DFT results

According to r2SCAN+rVV10, the (110) facet of yttrium cadmium oxide Y3CdO (Pm-3m) has a work function of 2.88 eV. At the r2SCAN meta-GGA level, the (101) surface of Nb5Ga3 (I4/mcm) shows a surface energy of 2.26 J/m2.